According to HSE06, interstitial In in Bi3InO6 [R-3] has a transition level ε(+/3+) measured from the VBM of 1.98 eV and a transition level ε(+/3+) measured down from the CBM of 1.40 eV.
According to HSE06, a H interstitial in monoclinic RbBSe3 [P2_1/c, No. 14] has a transition level ε(0/+) measured from the VBM of 0.81 eV, a transition level ε(0/+) measured down from the CBM of 1.69 eV, a transition level ε(−/0) measured from the VBM of 0.85 eV and a transition level ε(−/0) measured down from the CBM of 1.65 eV.
According to HSE06, a Li substitutional on Zn in monoclinic CdZn2S3 [Cc, No. 9] (at (0.0, 0.25, 0.5), Wyckoff 4a) has a transition level ε(−/+) measured from the VBM of 0.25 eV and a transition level ε(−/+) measured down from the CBM of 2.57 eV.
At the HSE06 level, the S vacancy in orthorhombic HoCuS2 [Pnma, No. 62] (Wyckoff 4c, x = 0.3, y = 0.25, z = 0.26) (remark: further charges may be stable; 4f levels left out) shows a transition level ε(0/2+) measured from the VBM of 1.27 eV and a transition level ε(0/2+) measured down from the CBM of 1.36 eV.